Simulation summary

formula  case  functional  remark  binding energy Eb of the titanium 2p3/2 level with respect to the Fermi energy after calibration to one experimental line [eV]
bare TiSi2 (001) substrate (C54 phase)  surface Ti atom (bonded to 8 Si, and to Cl of the adsorbate; 0.1 Å above the adsorbate-free surface's top heavy atom; one of 2 alike) beside reacted SiH2Cl2 (split into SiH2 (on Si and Ti) and 2 × Cl (on Ti)), surface concentration Γ = 0.64 nm⁻²  RPBE ΔSCF on r2SCAN+rVV10 geometries  its lab check passed, but had no case like this; the thin slab distorts; the surface is metastable, as it has a lower form; its calibration, in a metal, may not carry over; other products may be lower  454.21
bare TiN(100)  surface Ti atom (bonded to 5 N, and to N of the adsorbate; level with the adsorbate-free surface's top heavy atom; one of 2 alike) beside intact adsorbed Hf(NMe2)4, coverage 0.86 per nm²  RPBE ΔSCF on r2SCAN+rVV10 geometries  its lab check passed, but had no case like this; its calibration, in a metal, may not carry over  454.90